Simulation summary

PbZnCu₂Te₄ (Fmm2, No. 42) by HSE06 => density of states N(E) averaged over approximately E_F ± 0.4 eV 0.148 states/eV per atom
AlWO₄ (P2₁/c, No. 14) by HSE06 => density of states N(E) averaged over approximately E_F ± 0.4 eV 0.316 states/eV per atom
Mo₃TaS₄Se₄ (Pm, No. 6), freestanding sheet, 2 ML by r2SCAN+D3(BJ) (remark: doubtful) => workfunction 5.58 eV
W₃TaS₅Se₃ (P1, No. 1), neutral selenium-on-sulfur antisite (Se_S) (site 2 of 5), 24-atom host supercell, chemical potentials taken from the elemental phases by rVV10 => formation energy 0.71 eV
Zr₆HfMg (P4/mmm, No. 123), yttrium-for-zirconium substitution (Y_Zr) (next to 4 Hf and 8 Zr), 1/24 substitution by r2SCAN => density of states N(E) averaged over approximately E_F ± 0.4 eV 1.157 states/eV per atom
V4Mo3 (R-3m), (0001) surface, 6.2 Å film by r2SCAN => γ_surf 3.33 J/m2
TlHBr₂ (I4/mcm, No. 140), (100) face, 7.3 Å thick by HISS => calculated smallest valence-to-conduction band gap at the same k-point 4.138 eV
Ag₄Lu (I4/m, No. 87), (100) face, 9.9 Å thick by HSE06 => workfunction 3.98 eV
InP, (100) film, about 14 Å thick by HISS => calculated bandgap energy 2.18 eV
In₂Se₅ (Cc, No. 9) by PET-MAD-S 1.6+D3(BJ) (machine-learned potential) => atomic volume 27.6 Å³ per atom
TiHf₃S₄Se₄, niobium-for-hafnium substitution (Nb_Hf) (site 2 of 3) in a sheet, 1/9 substitution by N12 => workfunction 5.14 eV
ScHfZr6 (Amm2), neutral Sc-on-Zr antisite (site 2 of 4), 32-atom cell by r2SCAN => average outward movement of the atoms coordinating the defect site 0.003 angstrom, maximum change in position of a host atom 0.014 angstrom
InAg₂Ca (P6₃/mmc, No. 194), (101̄0) face, 12.3 Å thick by SevenNet-l3i5 (machine-learned potential) => γ_surf 0.71 J/m2
Ga₂In₂CdZnSe₄Te₄ (C2, No. 5) by r2SCAN => formation energy per atom -0.60 eV/atom
PtAcI, bromine-for-iodine substitution (Br_I) in a sheet, 12.5% Br-doped by HSE12 => conduction band minimum below the vacuum level 3.98 eV
Na2TlPO4 (I-42m) by HSE06 => calculated widest band gap in the vicinity of the Fermi level 4.823 eV, calculated HOMO-LUMO gap 4.823 eV